Computed values

[DFT (r2SCAN)] Bi8Te3 (R-3m, no. 166), pressure: 8 GPa: volume per atom = 30.8 A^3/atom
[PET-OMAD-S (machine-learned potential)] AgSn2InTe4 (Imma), Imma order with 62% unlike pairs: volume per atom = 28.4 A^3/atom
[DFT (PBEsol)] Ti4W5 (P-3m1), +1% biaxial strain in the (10-10) plane: DOS near EF (about ±0.2 eV) = 1.356 states/eV per atom, strain energy per atom = 2.281 meV/atom, average in-plane stress (σxx + σyy)/2 (tensile > 0) = 2.501 GPa
[EAM (force field)] Cu2Al5 (I4/mmm, no. 139), biaxially strained by -1.5% in the (100) plane: volume per atom = 14.2 A^3/atom
[DFT (r2SCAN)] ScSb3Se4Te2, 2D sheet, ΔL/L0 = +3% along the in-plane direction orthogonal to a shortest lattice vector, other dimensions clamped (remark: doubtful): electron affinity χ = 4.82 eV
[DFT (PBEsol)] L12 Au3Cu, biaxially strained by -1% in the (110) plane: computed VBM–CBM gap = 0.00 eV [experimental value: unstrained Au3Cu (ordered L1_2, Pm-3m): band gap 0 eV (metallic, no gap)]
[RPA@PBEsol] FeNi3 (I4/mmm, no. 139) (remark: doubtful: it includes the strain energy of another functional's geometry): formation energy from the elements = -0.08 eV per atom
[PBEsol+U+SOC] LaTaSbO6 (P312, no. 149): DOS near EF (about ±0.2 eV) = 0.455 states/eV per atom
[MACE-MPA-0 (machine-learned potential)] NbCuNi (Pma2, no. 28): formation energy from the elements = -0.05 eV per atom
[hybrid DFT (HSE06)] SiGe5N8 (Pm), +3.6% shear strain between [001] and [010]: computed VBM–CBM gap = 4.22 eV
[DFT (PBEsol)] Na2PbSiSe4 (I-42m, no. 121): directionally averaged hole effective mass (harmonic mean) = 0.651 m₀
[DFT (r2SCAN)] Co4CuIn5 (P4/mmm, no. 123) (remark: doubtful): volume per atom = 15.4 A^3/atom
[DFT (PBEsol)] Zr2V3Cr (R-3m, no. 166): DOS near EF (about ±0.2 eV) = 1.501 states/eV per atom
[DFT (r2SCAN)] Sc4BiS3 (I4/mmm, no. 139), under uniaxial strain of -2% in the [110] direction: unit cell dimension a = 5.459 angstrom, lattice constant c = 10.85 angstrom, mass per unit volume = 4.983 g/cc, average distance from each atom to its closest neighbor = 2.640 angstrom, distance from bismuth to the closest atom in its first coordination shell = 2.730 angstrom, longest center-to-vertex distance in the Bi coordination polyhedron = 2.913 angstrom
[TASK] CuCo2Sn2 (Pmma), +1.6% biaxial strain in the (100) plane, other dimensions held: net spin moment = 0.41 μB per atom
[TPSSh] ordered Cd0.5Mg0.5Se (Cmc2_1, no. 36): computed lowest direct bandgap = 1.344 eV